formula & system & theory & remark & result \\
\hline
amorphous HfO2 with 6.7 F per nm² & MoO2Cl2 adsorbed on a full inhibitor layer of (dimethylamino)trimethylsilane (bound by SiMe3(NMe2) + F* → C2H6N* + SiC3H9F; 2.5 per nm²), 1.19 nm² cell & r2SCAN+rVV10 & one patch of a glass that a learned potential made; the slab has a lower form & minimum interatomic distance between Mo of the adsorbed molecule and F of the substrate surface 2.07 angstrom; minimum interatomic distance between O of the adsorbed molecule and Hf of the substrate surface 2.17 angstrom; Δz of the precursor's Mo from the undisturbed layer's top heavy atom, positive above it 0.5 angstrom; net QTAIM (Bader) charge of the adsorbed species -0.07 e \\
non-crystalline SiO$_{2}$ with 4.1 surface OH groups per square nanometer & dicobalt hexacarbonyl tert-butylacetylene adsorbed on a full inhibitor layer of (dimethylamino)trimethylsilane (bound by SiMe3(NMe2) + H* → SiC3H9* + C2H7N; 2.8 per nm²), less one molecule per cell,, cell footprint 1.45 nm² & transition-state theory on ωB97M-V//r2SCAN+rVV10 & not checked against measurements; its electronic state is in doubt; one patch of a glass that a learned potential made; the slab has a lower form; with estimated vibrations & Arrhenius parameter E$_{a}$ of molecular desorption at 250 °C 0.83 eV; log10 of the first-order rate constant for molecular desorption in s⁻¹ at 150 °C 9.1; log10 of the first-order rate constant for molecular desorption in s⁻¹ at 250 °C 11.0; log10 of the first-order rate constant for molecular desorption in s⁻¹ at 350 °C 12.2 \\
bare W(110) & (cyclopentadienyl)trimethoxohafnium adsorbed on a full inhibitor layer of butanethiol (bound by BuSH → C4H9S* + ½ H2; 6.1 per nm²), 1.48 nm² cell & r2SCAN+rVV10 & - & minimum O(molecule)–H(inhibitor) distance 2.62 angstrom; Δz of the precursor's Hf from the undisturbed layer's top heavy atom, positive above it 3.6 angstrom; net QTAIM (Bader) charge of the adsorbed species 0.00 e \\
clean (100) surface of TiN & Mo(CO)6 adsorbed on a full inhibitor layer of 1-hexyne (bound by BuCCH → C6H9* + ½ H2; 5.6 per nm²), cell footprint 1.78 nm² & transition-state theory on optB88-vdW//r2SCAN+rVV10 & not checked against measurements; its electronic state is in doubt; with estimated vibrations & log10 of the first-order rate constant for molecular desorption in s⁻¹ at 150 °C 12.4 \\